Computed values

Crystal	Symmetry	Method	Remark	net magnetization [μB per atom]
Zr₅Al₂AsN	C2/c	r2SCAN	-	0.00
MgRhBi	P2₁/c	r2SCAN+rVV10	-	0.00
Be3GeAs2Te2	P-4m2	r2SCAN	-	0.00
Ra3Bi4O12	Cmmm	PBEsol	-	0.00
La₂YAlTe₆	Cmc2₁	r2SCAN+rVV10	-	0.00
BaCaInSbO6	P21	HSE06	-	0.00
Ge₃Te₂Se	Cmc2₁	r2SCAN+rVV10	-	0.00
GdAu₃O₆	P6₃/mmc	r2SCAN	the magnetic order is undecided	0.70
Ni(BrO₃)₂	P2₁/c	r2SCAN+U	-	0.22
FeGeSi	Cmce	r2SCAN	-	0.00
Zn₃Ti₄Mo₃O₂₀	P2/c	r2SCANh	-	0.00
Ti5O8	Cm	r2SCAN	the magnetic order is undecided	0.03
Nb₃Si₂	P4/mbm	r2SCAN	-	0.00
NaCoMnGeO₆	P312	r2SCAN	the magnetic order is undecided	0.00
indium β-alumina (InAl₁₁O₁₇)	-	r2SCAN	-	0.00
GaVO₃	P1̄	r2SCAN+U	-	0.00